Simulation summary

crystal  space group  case  functional  remark  result
rhombohedral Y2Co3Al  No. 166  -  PET-OMat-S (machine-learned potential)  -  volume 16.0 A^3/atom
Heusler HfCu2Al  Fm-3m  Au substituting for Cu, 1 in 16  HSE  -  mean density of states in a window of roughly ±0.4 eV centred on E_F 0.248 states/eV per atom
triclinic Ga2NP  No. 1  point defect Se_P (site 2 of 2), 1/8 substitution  r²SCAN  -  cell length a 3.552 Å; lattice parameter b 6.085 Å; lattice constant c 6.144 Å; avg. dopant–NN distance (4 neighbors) 2.466 Å; per-atom volume change ΔV/V_0 1.501 %
NaScS2  R-3m  (11-20) surface, 3.7 Å film  GGA-PBEsol  -  ionization potential 5.86 eV
IrCuAl  I4mm  -  MS1  -  computed band-gap energy 0.00 eV
orthorhombic CuFeCoGe2  No. 51  -  GGA-PBEsol  -  incompressibility 191 GPa
Co7Ni  Fm-3m  Ir substituting for Co (next to 12 Co), 3.57% Ir  r²SCAN  -  mean density of states in a window of roughly ±0.4 eV centred on E_F 0.858 states/eV per atom; spin polarization near the Fermi level -69.28 %; net spin magnetisation per cell 54.06 Bohr magnetons; largest local spin magnetic moment μ_spin 1.983 Bohr magnetons
tetragonal LaRhSiN  No. 129  -  SevenNet-l3i5 (machine-learned potential)  -  incompressibility 146 GPa
orthorhombic Ca5MgZn2  No. 69  -  r²SCAN  -  cell length a 11.57 Å; lattice parameter b 11.57 Å; lattice constant c 15.06 Å
TiSn3S3Se5  Pm  sheet, 2 layers  HSEsol+SOC  doubtful  CBM depth below vacuum 5.89 eV
AuBi2Te  R-3m  -  SOGGA  doubtful: it relaxed to a cell whose proportions differ from the given one's by over 8%  formation energy per atom -0.08 eV per atom
CaCuO2  P4/mmm  K substituting for Ca, 1 in 8  PBEsol+DMFT  -  highest long-lived on-site d-electron moment in the paramagnetic (PM) phase 0.344 Bohr magnetons; maximum short-time (τ = 0) d-shell moment 0.843 Bohr magnetons
orthorhombic MgCu2SiS2Se2  No. 42  -  GGA-PBEsol  -  Hill shear modulus 26.73 GPa; Young's modulus E in the Hill approximation 71.73 GPa; ν (Hill average) 0.342; polycrystalline longitudinal sound velocity 5.139 km s⁻¹; polycrystalline shear wave velocity 2.518 km s⁻¹; θ_D from elastic constants 311.4 K
Co2ZnGe  P4/mmm  -  PET-OMat-S (machine-learned potential)  -  volume 12.0 A^3/atom
AuSnAs  P1  neutral As-on-Au antisite, 36-atom cell, from the pure elements  r2SCAN+D3(BJ)  doubtful: it includes the strain energy of another functional's geometry  defect formation energy 1.11 eV
hexagonal SnSiO4  No. 173  -  PBEsol+D3(BJ)  -  CBM effective mass 0.57 m0